formula	symmetry	theory	result
CsK$_2$TaPo$_4$	I-42m, tetragonal	r2SCAN+rVV10	m$_e$* in the ab plane 1.1 m₀; m$_e$*[001] 0.56 m₀
YIrO$_4$ (yttrium iridium oxide)	P2$_1$/c, monoclinic	r2SCAN shifted to the HSE06 gap	refractive index n$_b$ at 589 nm 2.81; RI at 589 nm (vibration direction 33° from a) 3.64; n (λ = 589 nm, E at 41° to c) 4.04
C$_6$H$_{24}$Ba$_2$N$_2$NiO$_{24}$	P-1, triclinic	DFT-HSE06	calculated E$_g$^dir 4.91 eV
EuSO$_4$	Pnma, orthorhombic	DFT-r2SCAN	b-axis electron effective mass 0.48 m₀; m$_e$* along a 0.51 m₀; m$_e$*[001] 0.55 m₀